Computed values

| compound | symmetry | case | lab value | method | computed bandgap energy [eV] |
|---|---|---|---|---|---|
| K2SbNbO6 | P4/mmm, tetragonal | 15 GPa | - | PBEsol | 1.48 |
| Sr3CdPtO6 | R-3c, rhombohedral | - | - | HSE06@PBE | 3.47 |
| InAlO3 | P63/mmc | +1% uniaxial strain along [0001] | - | r²SCAN | 2.98 |
| Ge4SSe2Te | Pm, monoclinic | +2% equibiaxial strain in (001) | - | GW (G0W0@PBE) | 1.10 |
| Li4TaBiNb2O12 | R3, rhombohedral | uniaxially strained by +1.5% along [0001] | - | PBE0@PBE | 4.21 |
| K2MgPtF6 | I4/mmm, tetragonal | 5 GPa | - | B3LYP | 4.14 |
| CdZn4S3Se2 | R3m, rhombohedral | - | - | optB86b-vdW | 1.24 |
| ZrWN2 | Pmm2, orthorhombic | lattice fixed to that of VWN2 | - | AM05 | 0.00 |
| 4H-SiC | - | -1.2% equibiaxial strain in (0001) | unstrained SiC (4H, P63mc): band gap 3.1 eV (298 K) | WC | 2.05 |
| SnGe3SSe3 | Pm, monoclinic | - | - | PBE0@PBE | 1.54 |
| Hf3V2N5 | Immm, orthorhombic | - | - | PBEsol | 0.00 |
| SnSiO4 | Cmmm, orthorhombic | uniaxially strained by -1% along [001] | - | HSE06@PBE | 3.71 |